Compound; Space group; Method; Result
Ba2Rh6SnAs; R-3; r2SCAN meta-GGA; "imaginary part of the interband dielectric function at 3 eV 12; imaginary part of the interband dielectric function at 5 eV 4.9"
Ba3Pt8Cu; R3m; r2SCAN meta-GGA; "imaginary part of the interband dielectric function at 0.5 eV 37; imaginary part of the interband dielectric function at 0.75 eV 27; imaginary part of the interband dielectric function at 1 eV 20; imaginary part of the interband dielectric function at 1.25 eV 21; imaginary part of the interband dielectric function at 1.5 eV 24; imaginary part of the interband dielectric function at 2 eV 22"
ThCu4Si3; P4/mmm; r2SCAN meta-GGA; "imaginary part of the interband dielectric function at 3 eV 15; imaginary part of the interband dielectric function at 5 eV 8.5"
LaIrSiP; P4/nmm; r2SCAN meta-GGA; "imaginary part of the interband dielectric function at 3 eV 12; imaginary part of the interband dielectric function at 5 eV 9.0"